First-principles data

1. Ti-Ta-Al compound Ti4TaAl5 [P4/mmm], (101) surface plane, 8.3-Å-thick slab: r2SCAN meta-GGA E_vac − EF 3.73 eV
2. Pd-Cu-Al compound PdCu2Al [F-43m], (110) surface plane, 8.3-Å-thick slab: DFT (PBEsol) E_vac − EF 4.85 eV